{"formula": "CH3C(CH2)CH3 adsorbate on Ni2Al3(10-11), Al-terminated", "xc": "detailed balance with unit sticking on rev-vdW-DF2", "remark": "this method missed its lab check on binding energies", "log10 k_des(200 °C) in s⁻¹": 2.0, "log10 k_des(300 °C) in s⁻¹": 4.7, "log10 k_des(400 °C) in s⁻¹": 6.6}
{"formula": "cubic Y2O3", "sg": "Ia-3", "case": "Bi on Y's site, on the Y site with 6 O neighbours at a mean 2.28 Å, net spin 1 μB at charge -1 and 0 μB at charge -2, in a metastable form at charge -2", "xc": "HSE06", "remark": "one charge is never the lowest (negative U)", "ΔQ (-1/-2) [amu^½ Å]": 6.68, "ΔR_max between charge states -1 and -2 [Å]": 0.43}
{"formula": "the gas-phase ligand exchange Ir(hfac)(CO)2 + SiH2Cl2 → IrCl(CO)2 + SiH2ClOC(CF3)(CHC(CF3)(O))", "case": "hfac: hexafluoroacetylacetonate", "xc": "ωB97X-D3(BJ)", "Ir-Cl distance (new bond, first product) [Å]": 2.23, "first-product Mayer bond order for the newly created Ir–Cl bond": 0.98, "q_Ir (Hirshfeld, product 1) [e]": 0.11, "d(Si–O) of the new bond in the second product [Å]": 1.68, "Mayer's bond order for the new silicon-oxygen bond in the second-listed product": 1.07, "Hirshfeld charge on Si in the second product [e]": 0.40}
{"formula": "gas-phase dissociative electron attachment e⁻ + WO2(NEt2)2 → WO(NEt2)2 + O⁻", "xc": "B2GP-PLYP-D3(BJ)//ωB97X-D3(BJ)", "remark": "not checked against measurements", "thermodynamic energy threshold E_thr at 0 K [eV]": 5.96}
{"formula": "GaN(0001) with three F for every four top Ga atoms, after adsorption of 3.8 HF per nm²", "case": "simulation cell with a 1.05 nm² cross-section parallel to the surface", "xc": "r2SCAN+rVV10", "remark": "a rebuilt layer, which a real surface needn't reach; the polar slab has an unscreened field", "modification-induced vacuum level shift, measured against the potential deep inside the slab [eV]": -0.76}
{"formula": "the aqueous conversion of [Sc(C2H7O7P2)(H2O)6]²⁺ (square antiprismatic, singlet, ligand bound by 2 phosphoryl O, protonated at alcohol O and phosphoryl O ×3) to [Sc(C2H7O7P2)(H2O)5]²⁺ (capped octahedral, singlet, ligand bound by 2 phosphoryl O, protonated at alcohol O and phosphoryl O ×3)", "case": "balanced by liquid water; ligand, in any protonation state: 1-hydroxyethane-1,1-diphosphonate", "xc": "ωB97M-V/SMD//B3LYP-D4 with 12 explicit outer waters and a learned potential's vibrations", "remark": "not checked against measurements; unsure by about 10 kJ/mol", "ΔG°(25 °C) [kJ mol⁻¹]": 19.0}
{"formula": "Co(CO)3(NO) on the Co/Si-terminated (100) surface of CoSi at an initial I coverage of 4.3 atoms nm⁻²", "case": "1.17 nm² of surface per periodic cell", "xc": "RPBE//rev-vdW-DF2", "remark": "the same calculation in rev-vdW-DF2 missed its lab check on clean surfaces; the surface itself rearranges; an adsorbed state may be short-lived", "binding energy to the surface (negative if bound) [eV]": 0.82}
{"formula": "amorphous In-Ga-Zn oxide (In:Ga:Zn = 10:1:1)", "case": "O atom (of a hydroxyl; neighbours In at 2.16 Å (which has 6 O), In at 2.22 Å (5 O), In at 2.46 Å (6 O); H at 0.970 Å; 0.97 Å from the defect) at interstitial H (charge +1; as a hydroxyl; nearest metals In at 2.5 Å, In at 2.6 Å, In at 2.6 Å, In at 2.8 Å and In at 3.1 Å), 1 eV broadening, energy scale calibrated to ZnO's measured peak", "xc": "r2SCAN with half a core hole", "remark": "not checked against measurements; a learned potential made the glass; includes a lasting rearrangement of the glass", "O K-edge σ_abs at peak 1 of 3 [Mb]": 0.92, "oxygen K-edge photoabsorption cross section at peak 2 of 3 [Mb]": 0.98, "O K-edge XAS peak height (absolute cross section, 3rd of 3 peaks) [Mb]": 1.11}
{"formula": "interstitial H in a non-crystalline Al-Sn-Zn mixed oxide (Al:Sn:Zn = 1:2:4 by moles of metal)", "case": "q = -1, d(H–Zn) = 1.63 Å, 1.78 Å, d_min(H···O) = 2.33 Å", "xc": "r2SCAN", "remark": "a learned potential made the glass; this method's wavenumbers just missed their lab check", "wavenumber of the stiffest harmonic H mode [cm-1]": 1579, "Bader charge of H [e]": -0.43}
{"formula": "gaseous Al(NMe2)2", "case": "name: bis(dimethylamido)aluminium", "xc": "binary-encounter-Bethe (BEB) theory on G0W0 levels//ωB97X-D3(BJ)", "remark": "not checked against measurements", "electron energy E_max at peak ionization cross section [eV]": 70}
{"formula": "ordered ZnSe0.25S0.75", "sg": "#215", "case": "Al(i), ordered phase of the alloy, optimal growth conditions for incorporation, Al chemical potential -0.28 eV relative to its elemental reference", "xc": "r2SCAN with HSE06 band edges", "remark": "a lower state may be missing; an unsure finite-size correction; not checked against measurements", "formation energy at the VBM for charge state +3 [eV]": -1.82, "energy of defect formation with the Fermi level at the gap centre [eV]": 2.73}
{"formula": "MoF6(ads) on Si-precovered Mo(321) with an Si areal density of 5.4 × 10^14 cm⁻²", "case": "1.11 nm² of surface per periodic cell", "xc": "rev-vdW-DF2", "closest F(ads)–Si(surf) contact [Å]": 1.76, "closest F(ads)–Mo(surf) contact [Å]": 2.12, "longest Mo–F bond in the adsorbed species [Å]": 2.23}
{"formula": "Al substituting for Ta at the (10-11) twin boundary in WC-type TaN", "case": "most stable site, one solute atom per 0.90 nm²", "xc": "r2SCAN", "shortest Al–N interatomic distance involving the solute [Å]": 1.97, "shortest Al–Ta interatomic distance involving the solute [Å]": 2.68, "Q_Bader(Al solute) [e]": 2.32, "volume of the Voronoi polyhedron around the Al solute [Å³]": 11.3}
{"formula": "β-Si3N4(0001), bare and reconstructed", "case": "one impact of a neutral 15 eV Ar atom, normal incidence, aimed at a point 0.1 Å from the middle of the widest gap between the top atoms, trajectory passing 0.24 Å from N 1.7 Å below the top and 1.54 Å from Si 1.9 Å below the top, slab at 0 K, depth measured down from the host's highest atom, negative above it", "xc": "r2SCAN molecular dynamics", "remark": "one trajectory, not a mean", "Ek(projectile) at t = 1.3 fs [eV]": 15.02, "Ek(projectile) at t = 8.9 fs [eV]": 14.72, "Ek(projectile) at t = 16.8 fs [eV]": 12.52, "Ek(projectile) at t = 24.1 fs [eV]": 6.51, "Ek(projectile) at t = 28.2 fs [eV]": 3.47, "Ek(projectile) at t = 64.9 fs [eV]": 1.04}
{"formula": "ordered Ga0.25Al0.75P", "sg": "#215", "case": "Zn(Ga), ordered alloy", "xc": "DD-RSH-CAM", "shortest Zn–P bond length, q = 0 [Å]": 2.36, "displacement of Zn from the lattice site in charge state 0 [Å]": 0.14, "shortest Zn–P bond length, q = -1 [Å]": 2.40, "displacement of Zn from the lattice site in charge state -1 [Å]": 0.00}
{"formula": "amorphous SiO2 slab bearing 4.1 OH per square nanometer of surface", "case": "band of the Si-O stretch of O bonded to Hf and Si (mixed with the Si-O stretch of OH bonded to Si; one mode per cell) at the reacting site before the step O-H* + O-Hf(C5H5)(NMe2)2* → (O)2Hf(C5H5)(NMe2)* + HNMe2 (earlier: HfCp(NMe2)3 binds at O-H and loses NMe2 as HNMe2), cell covering 1.5 square nanometres", "xc": "r2SCAN+rVV10", "remark": "not checked against measurements; one small patch, and a learned potential made the glass", "IR intensity per cell with the field normal to the surface [km/mol]": 23}
{"formula": "Ta", "sg": "Im-3m", "case": "interstitial C at the 1/2⟨111⟩ 71° mixed dislocation, Burgers vector 1/2⟨111⟩, line along ⟨111⟩, glide plane (110), one defect per 8.5 Å of line", "xc": "r2SCAN on PBEsol geometries", "remark": "this method missed its lab check", "binding energy to the dislocation (positive = attractive) [eV]": 0.47}
{"formula": "amorphous TiO2", "case": "reaction Ti-O + CH3OH → Ti-OCH3 + H-O of one molecule with one Ti-O bond, at one 1.97 Å bond picked as typical, with the attacked Ti bonded to 6 O, and the leaving O to 3 Ti at angles of 102° and 145° to the bond", "xc": "r2SCAN+rVV10", "remark": "not checked against measurements; a learned potential made the glass; other bonds change too; the search is unsure in glasses with a metal", "energy of the pre-reaction complex relative to the gas-phase molecule and the bare glass [eV]": 1.53}
{"formula": "interstitial O near the GeO2/Ge(001) interface", "case": "1.2 Å into Ge from interface 1, 2 Ge bonds at q = 0, 2 Ge bonds at q = -2", "xc": "HISS", "remark": "one site in one model; a metastable level in HSE06; its rebonding leaves an atom further out short of a bond; not converged with the cell's size; its depth differs with its charge; the same calculation in HSE06 missed its lab check", "E(-1/-2) − EV, with EV of Ge [eV]": 0.78}
{"formula": "reaction Al(N(CH3)2)2* + ZrCpCl3* → Al(N(CH3)2)2Cl* + ZrCpCl2* on Al-terminated D023-ZrAl3(110)", "xc": "r2SCAN+rVV10//rev-vdW-DF2", "remark": "this method puts whole depositions too far uphill", "energy change of the surface reaction, each species adsorbed on its own [eV]": -0.66}
{"formula": "added chlorine atom in amorphous Ta50C25N25", "case": "in one cell, at the most stable site, with nearby atoms Ta 2.40, Ta 2.44, C 2.56, Ta 2.63, C 2.75 Å away, without zero-point energy", "xc": "r2SCAN", "remark": "not checked against measurements; the glass itself settled at a site, which makes this unsure; a most stable site has a host atom moved to another place, and a lower one may have been missed; a learned potential made the glass", "absorption energy per atom at the most stable site relative to Cl2 gas [eV]": -0.85}
{"formula": "non-crystalline Si4O5N2", "case": "reaction Si-O + HBr → Si-Br + H-O of one molecule with one Si-O bond, one typical bond, r = 1.66 Å, θ(Si–O–Si) = 93°, nearest neighbors of attacked Si: 3 O and 1 N, of leaving O: 2 Si", "xc": "transition-state theory on r2SCAN+rVV10", "remark": "not checked against measurements; a learned potential made the glass; the attacked bond doesn't fully break; no tunnelling or back reaction", "log₁₀(k0/s⁻¹) at 900 °C, with the zero-point term absorbed into the prefactor k0": 13.1}
{"formula": "clean GaAs (110)", "case": "reaction H2S(g) → SH* + H* (dissociative adsorption; SH goes to the Ga atom and H to the As atom) at two top atoms that face each other across a trough (bare Ga and bare As), cell cross-section 1.35 nm² parallel to the surface", "xc": "r2SCAN+rVV10", "difference in zero-point energy between the transition state and the adsorbed state [eV]": -0.09, "zero-point energy correction to the transition-state energy relative to the separated reactants [eV]": -0.02, "zero-point energy correction to the adsorption energy before reaction [eV]": 0.07, "zero-point vibrational contribution to the energy of reaction, with the separated reactants as the zero of energy and the product as the final state [eV]": 0.04}
{"formula": "oxidation of the Si–H bond of SiF3-H in aqueous H2O2/NH3 solution", "case": "stepwise oxidation mechanism, with 3 additional explicit waters, etchant as a preformed complex at 1 M", "xc": "PBE0-D3(BJ)/SMD//B3LYP-D4", "remark": "this method missed its lab check; no saddle was found, so a constrained structure stands in for it", "ΔG_TS1 referenced to the separate reactants (Si–O bond making and H transfer, T = 25 °C) [kJ mol⁻¹]": 34.4}
{"formula": "ZnTe", "case": "Cu(Zn), ground-state structure at each charge state q", "xc": "HSE06", "remark": "not checked against measurements", "thermodynamic transition level ε(0/-1) relative to the valence band maximum at a hydrostatic volumetric strain of -1.5% [eV]": 0.187, "thermodynamic transition level ε(0/-1) relative to the valence band maximum at a hydrostatic volumetric strain of +1.5% [eV]": 0.198, "charge transition level ε(0/-1) relative to the VBM at -2% biaxial strain in the (001) plane, most favorable defect orientation [eV]": 0.178, "charge transition level ε(0/-1) relative to the VBM at +2% biaxial strain in the (001) plane, most favorable defect orientation [eV]": 0.184, "(0/-1) charge transition level above the VBM at -1% strain under uniaxial stress along [110], most favorable defect orientation [eV]": 0.178, "(0/-1) charge transition level above the VBM at +1% strain under uniaxial stress along [110], most favorable defect orientation [eV]": 0.191}
{"formula": "Ru", "sg": "#194", "case": "(0001) cleavage through a layer of substitutional Mn on Ru sites, Γ_Mn = 3.95 nm⁻² (1 per 4 primitive 2D cells), cell charge q = 0, cleaved between atomic planes spaced by 2.13 Å", "xc": "r2SCAN", "remark": "r2SCAN probably overstates the clean faces' magnetism", "max. atomic magnetic moment (rigid opening displacement δ = 0.25 Å) [μ_B]": 3.34, "max. atomic magnetic moment (rigid opening displacement δ = 0.45 Å) [μ_B]": 3.46, "max. atomic magnetic moment (rigid opening displacement δ = 0.56 Å) [μ_B]": 3.50, "max. atomic magnetic moment (rigid opening displacement δ = 0.65 Å) [μ_B]": 3.53, "max. atomic magnetic moment (rigid opening displacement δ = 0.9 Å) [μ_B]": 3.58, "max. atomic magnetic moment (rigid opening displacement δ = 1.4 Å) [μ_B]": 3.64}
{"formula": "hexagonal InN (P63mc) with Sn substituting for 6.25% of the In atoms (2.0×10²¹ cm⁻³)", "case": "periodic charge-neutral doping, pristine r2SCAN lattice constants, SOC not included", "xc": "LAK on r2SCAN geometries", "remark": "the same calculation in HSE06 missed its lab check", "m_opt,∥c (undoped host, RBA, matched electron concentration) [m₀]": 0.532, "optical effective mass perpendicular to the c axis (undoped host, rigid bands, same electron concentration) [m₀]": 0.569}
{"formula": "second transition state in the aqueous cleavage of the Si-O bond of Si(C(CH3)3)(OH)2-OSiH3 (a cluster model of a low-k film or a silane's monolayer) by acid hydrolysis with H3O⁺", "case": "3 further explicit waters, etchant at 1 mol/L, associative path; at this point: Si-O breaks", "xc": "ωB97M-V/SMD//B3LYP-D4", "bond order (Wiberg) of the Si–O linkage to the departing fragment": 0.23, "IAO charge on the central Si atom [e]": 1.77, "intrinsic atomic orbital (IAO) charge of the departing oxygen [e]": -0.85}
{"formula": "Pt substituting for W in amorphous W4N", "case": "mean across local environments, one per site", "xc": "PBEsol on r2SCAN geometries", "remark": "not checked against measurements; a learned potential made the glass; some hops don't start from their lowest state; sites were chosen for an easy hop of the host's atom", "vacancy binding energy, Eb, with a neighbouring W vacancy (positive if attractive) [eV]": 0.18, "migration barrier into a neighboring W vacancy [eV]": 0.66, "activation energy of the vacancy hop relative to that of W itself (difference in barriers minus vacancy binding) [eV]": -0.26}
{"formula": "amorphous oxide of In and Ga in the atomic ratio 1:2", "case": "Ga atom (bonded to 5 O at 1.87 to 2.12 Å) (the higher in coupling of 2 such), melt-quench model no. 3, without defects", "xc": "r2SCAN with semicore states", "remark": "such values missed their lab check; a learned potential made the glass", "NQCC C_Q for Ga-71 [MHz]": -13.6}
{"formula": "RhF6* dissociation to RhF5* + F* on Zn/Rh(111) with 15.9 Zn atoms/nm²", "case": "1.01 nm² of surface per periodic cell", "xc": "harmonic transition-state theory on optB88-vdW//rev-vdW-DF2", "remark": "the same calculation in rev-vdW-DF2 missed its lab check on clean surfaces' barriers; may be too fast, as any rise to the separated fragments isn't counted; further bonds break past the saddle", "log10 of the reactive sticking coefficient at 300 °C": 0.0}
{"formula": "H-terminated Ge(110) (one H per surface Ge atom)", "case": "etch step (*Ge)(*GeH)GeF2 + H2O(g) → (*GeH)GeF2(OH) + *GeH (H2O breaking the Ge-Ge back bond; once the site has reacted with 1 HF), computational cell spanning 1.36 nm² in the surface plane", "xc": "r2SCAN+rVV10", "ZPE correction to the reactant adsorption energy [eV]": 0.06, "zero-point energy difference, product minus isolated reactants [eV]": -0.01}